1. hydroxylated α-Al2O3(0001), with 15.3 bridging OH per nm², reaction O-H* + O-ZrCl3* → (O)2ZrCl2* + HCl (later ligand exchange; following O-H* + ZrCl4 → O-ZrCl3* + HCl; the grafted Zr is bonded to one O and two OH of the surface), 1.37 nm² cell: r²SCAN+rVV10 (remark: not checked against measurements) reaction energy to the separated products at the best site found 1.56 eV
2. fluorite CaF2, F_i, overall spin moment 1 μB when the defect charge is 0, 0 μB when it is -1: DFT-r2SCAN (remark: from an extrapolated curve; such values missed their lab check) energy released on relaxing charge state 0 from the equilibrium geometry of charge state -1 to its own 1.63 eV, Huang–Rhys factor for lattice relaxation after the charge-state change -1 → 0, evaluated in charge state 0 41